HSE06 + transition-state theory with r2SCAN prefactors run on O vacancy holding two H in amorphous In-Ga-Zn oxide (In:Ga:Zn = 4:2:3), averaged over sites (remark: a learned potential made the glass; not checked against measurements; in r2SCAN it would probably ionise first at some sites; a larger cell would probably lower r2SCAN's barrier at some sites) finished: log10 of the lowest-barrier hop's rate per second (charge 0, from two H on metals to one H on metal and a hydroxyl, at 100 °C) = 1.0, log10 of the lowest-barrier hop's rate per second (charge 0, from two H on metals to one H on metal and a hydroxyl, at 250 °C) = 4.4, log10 of the lowest-barrier hop's rate per second (charge 0, from two H on metals to one H on metal and a hydroxyl, at 400 °C) = 6.4